## NiCuAl intermetallic (No. 156)
EAM (force field) results
remark: doubtful: it relaxed to a cell whose proportions differ from the given one's by over 8%
atomic volume: 13.1 Å³ per atom

## KLaCrO4 (potassium lanthanum chromium oxide) (No. 65), AFM stacking of FM (001) layers
GGA-PBE results
crystallographic density D_x: 5.181 g/cm³
mean nearest-neighbour (NN) spacing: 2.096 Å

## Au2GeCO (No. 38)
GGA-PBEsol results
crystallographic density D_x: 11.51 g/cm³
mean nearest-neighbour (NN) spacing: 2.020 Å

## SnSTe, 2D sheet
GGA-PBE results
electron work function: 5.22 eV